formula & symmetry & method & result \\
\hline
MgV$_{2}$O$_{6}$ & C2/c & DFT (r2SCAN) & electron density of states mass 11 m_e; effective density of conduction states at 300 K 9.5e+20 per cm³; distance to the next conduction band 0.00 eV; hole mass 2.9 m_e; hole density of states mass 4.3 m_e; effective density of valence states at 300 K 2.3e+20 per cm³ \\
C$_{12}$H$_{24}$B$_{2}$F$_{8}$Na$_{5}$NdO$_{21}$ & R32 & r2SCAN+rVV10 & electron density of states mass 14 m_e; effective density of conduction states at 300 K 1.3e+21 per cm³; distance to the next conduction band 0.12 eV; hole mass 29 m_e; hole density of states mass 16 m_e; effective density of valence states at 300 K 1.5e+21 per cm³ \\
Ta$_{9}$O$_{21}$(AsO$_{4}$) & I-4 & DFT (r2SCAN) & electron density of states mass 1.8 m_e; effective density of conduction states at 300 K 5.8e+19 per cm³; distance to the next conduction band 0.34 eV; hole mass 11 m_e; hole density of states mass 8.0 m_e; effective density of valence states at 300 K 5.7e+20 per cm³ \\
Cs2CeAsS3Cl2 & Pnma & r2SCAN+rVV10 & electron density of states mass 11 m_e; effective density of conduction states at 300 K 8.9e+20 per cm³; distance to the next conduction band of its spin 0.00 eV; distance to the conduction bottom of the other spin 0.51 eV; hole density of states mass 13 m_e; effective density of valence states at 300 K 1.2e+21 per cm³ \\
Pm$_{6}$TcO$_{12}$ & R-3 & DFT (r2SCAN) & electron density of states mass 6.5 m_e; effective density of conduction states at 300 K 4.1e+20 per cm³; distance to the next conduction band of its spin 0.00 eV; distance to the conduction bottom of the other spin 0.40 eV; hole mass 9.5 m_e; hole density of states mass 13 m_e \\
ordered Na$_{0.75}$Li$_{0.25}$TlBr$_{2}$ & R-3m & r2SCAN+rVV10 & electron density of states mass 0.83 m_e; effective density of conduction states at 300 K 1.9e+19 per cm³; distance to the next conduction band 0.00 eV; hole mass 0.71 m_e; hole density of states mass 0.91 m_e; effective density of valence states at 300 K 2.2e+19 per cm³ \\
C8H14CoO12 & P-1 & r2SCAN+U+rVV10 & electron density of states mass 3.9 m_e; effective density of conduction states at 300 K 2e+20 per cm³; distance to the next conduction band of its spin 0.39 eV; distance to the conduction bottom of the other spin 0.01 eV; hole mass 20 m_e; hole density of states mass 7.6 m_e \\
CuSe$_{6}$Cl$_{2}$ & P-1 & r2SCAN+rVV10 & electron density of states mass 6.3 m_e; effective density of conduction states at 300 K 4e+20 per cm³; distance to the next conduction band of its spin 0.88 eV; hole mass 3.8 m_e; hole density of states mass 5.5 m_e; effective density of valence states at 300 K 3.2e+20 per cm³ \\